Simulation summary

formula; space group; functional; result
BCl₁₈Rb₄Zr₆; C2/m; r²SCAN+rVV10; "b-axis electron effective mass 35 m_0; electron effective mass me* at 4° to [101] 42 m_0"
GdScH2Cl4; P-6m2; r²SCAN+rVV10; ab-plane effective electron mass 2.7 m_0
Ca₅ClCr₃O₁₂; P6₃; r²SCAN+U; "ab-plane effective electron mass 48 m_0; electron effective mass along c 7.4 m_0"
Cs3PdS2; R-3c; r²SCAN+rVV10; "ab-plane effective electron mass 9.3 m_0; electron effective mass along c 6.2 m_0"
Cr₂Li₅O₁₀V₃; P1̄; r²SCAN+U; b-axis electron effective mass 16 m_0
Cs₂Cu₂NpTe₄; C2/m; r²SCAN+rVV10; "effective electron mass at 3° to the a direction 1.4 m_0; b-axis electron effective mass 5.5 m_0; me* at 3° from the ab-plane normal 10 m_0"
CaCdCl₅Rb; C2/c; r²SCAN+rVV10; "b-axis electron effective mass 0.51 m_0; electron effective mass me* at 2° to [101] 0.53 m_0; electron effective mass me* at 3° to [101̄] 0.63 m_0"
Cu₂F₈Pd; P2₁/c; DFT (r2SCAN); electron effective mass along c 6.5 m_0
SrPbCdO2Cl2; Cm; DFT (r2SCAN); "b-axis electron effective mass 0.59 m_0; effective electron mass at 4° to the a direction 0.87 m_0; me* at 4° from the ab-plane normal 5.9 m_0"
Cs2Mg2Te3; C2/m; r²SCAN+rVV10; "effective electron mass at 9° to the a direction 0.24 m_0; b-axis electron effective mass 0.28 m_0; me* at 9° from the ab-plane normal 0.33 m_0"
BaCuFTe; P4/nmm; DFT (r2SCAN); "ab-plane effective electron mass 0.25 m_0; electron effective mass along c 1.4 m_0"
Ag2ZnCoF6; P21/c; r²SCAN+U; "effective electron mass at 2° to the a direction 0.45 m_0; conduction-band effective mass normal to that direction 0.46 m_0"
Ac₂MnPuS₆; R3̄; DFT (r2SCAN); "ab-plane effective electron mass 5.2 m_0; electron effective mass along c 6.9 m_0"
CuEuFS; P4/nmm; DFT (r2SCAN); "ab-plane effective electron mass 0.30 m_0; electron effective mass along c 0.43 m_0"
Br₂CsIPb; P4/mbm; r²SCAN+rVV10; "ab-plane effective electron mass 1.3 m_0; electron effective mass along c 0.078 m_0"
BeCl₃Cs; C2/m; r²SCAN+rVV10; "electron effective mass me* at 13° to [101] 0.43 m_0; b-axis electron effective mass 0.46 m_0; electron effective mass me* at 24° to [101̄] 0.51 m_0"
Ga₂HgSSe₃; P1; r²SCAN+rVV10; "electron effective mass me* at 15° to [11̄0] 0.14 m_0; electron effective mass me* at 13° to [110] 0.15 m_0; me* at 8° from the ab-plane normal 0.24 m_0"
AlO₄Sb; I4₁md; DFT (r2SCAN); "ab-plane effective electron mass 0.36 m_0; electron effective mass along c 0.30 m_0"
Au₂P₄Sr; Fddd; DFT (r2SCAN); "effective mass of electrons along the crystallographic a axis 0.24 m_0; b-axis electron effective mass 0.41 m_0; electron effective mass along c 0.76 m_0"
CsAlP2SeS6; C2; r²SCAN+rVV10; "me* at 10° from the (100) plane normal 0.88 m_0; b-axis electron effective mass 1.9 m_0; effective electron mass at 10° to the c direction 3.2 m_0"
C₉H₁₄O₃; P1̄; r²SCAN+rVV10; "electron effective mass me* at 7° to [011̄] 1.8 m_0; electron effective mass me* at 7° to [011] 4.7 m_0; me* at 4° from the (100) plane normal 9.9 m_0"
AlLa₃S₇Zn; P6₃; DFT (r2SCAN); "ab-plane effective electron mass 0.91 m_0; electron effective mass along c 3.0 m_0"
AgLaSSrTe₂; Cmcm; r²SCAN+rVV10; "effective mass of electrons along the crystallographic a axis 0.43 m_0; b-axis electron effective mass 0.71 m_0; electron effective mass along c 1.0 m_0"
AcRuO4Cl; C2/m; DFT (r2SCAN); "electron effective mass along c 4.7 m_0; b-axis electron effective mass 25 m_0"
Cl₅MnRbSr; C2/c; r²SCAN+U+rVV10; "effective electron mass at 12° to the c direction 0.50 m_0; conduction-band effective mass normal to that direction 0.45 m_0"
CaCu₂S₂; P3̄m1; DFT (r2SCAN); "ab-plane effective electron mass 0.25 m_0; electron effective mass along c 0.21 m_0"
H₄K₂O₆Os; I4/mmm; DFT (r2SCAN); "ab-plane effective electron mass 2.5 m_0; electron effective mass along c 4.5 m_0"
CuDy₂RbS₄; Cmcm; DFT (r2SCAN); "effective mass of electrons along the crystallographic a axis 0.31 m_0; b-axis electron effective mass 0.99 m_0; electron effective mass along c 2.2 m_0"
F₆InRh; C2/m; r²SCAN+rVV10; "electron effective mass me* at 4° to [101̄] 1.1 m_0; electron effective mass me* at 4° to [101] 2.7 m_0; b-axis electron effective mass 31 m_0"
Li4CrSbO6; C2; r²SCAN+U; "me* at 3° from the (100) plane normal 0.74 m_0; b-axis electron effective mass 0.77 m_0; effective electron mass at 3° to the c direction 1.4 m_0"
Ba₁₀Cl₄IN₅; R3̄m; r²SCAN+rVV10; "ab-plane effective electron mass 0.57 m_0; electron effective mass along c 1.9 m_0"
Se₅TeY₄; C2/m; r²SCAN+rVV10; "b-axis electron effective mass 0.24 m_0; electron effective mass along c 0.25 m_0"